According to GGA-PBEsol, H$_\text{i}^{0}$ in GaBa$_{6}$Sb$_{2}$ in No. 157 (27-atom cell, from the pure elements) has a ΔE$_{f}$ of -0.8 eV.

According to SevenNet-0 (machine-learned potential), Te$_\text{I}$ in CaCs$_{2}$Cl$_{2}$I$_{2}$ in No. 139 (1 in 10) has a substitutional energy of 1.9 eV.

According to GGA-PBEsol, Cu$_\text{Ag}$ in Ag$_{4}$Y$_{3}$Mg in No. 123 (1 in 16) has a substitutional energy of 0.3 eV.

At the WC level, AlCu$_{2}$Ni(100) in No. 119 (5.4 Å film) (remark: doubtful) shows a density of states N(E) averaged over approximately E$_{F}$ ± 0.2 eV of 0.497 states/eV per atom.